DFT results

DFT-PBEsol predicts that CmPd$_2$ [#227] (remark: not the ground state) has an enthalpy of formation of -0.78 eV atom⁻¹.
DFT-PBEsol gives Mg$_4$Ag$_3$PtSb$_4$ [#215] an enthalpy of formation of -0.37 eV atom⁻¹.
rev-vdW-DF2 gives TiRu$_2$CN$_2$ [#8] (remark: doubtful: it includes the strain energy of another functional's geometry) an enthalpy of formation of -0.24 eV atom⁻¹.
DFT-HSE06 gives GaGe2In2ScSe6 [C2] an enthalpy of formation of -0.61 eV atom⁻¹.
optB86b-vdW gives ZrWSe$_2$Te$_2$ [#10] an enthalpy of formation of -0.57 eV atom⁻¹.
MACE-MPA-0 (machine-learned potential) gives MnP-type zirconium monotelluride [#62] an enthalpy of formation of -0.90 eV atom⁻¹.
r²SCAN-L predicts that SrCuSi [#194] has an enthalpy of formation of -0.38 eV atom⁻¹.
LDA+SOC predicts that KLiGeCl$_6$ [#216] has an enthalpy of formation of -1.42 eV atom⁻¹.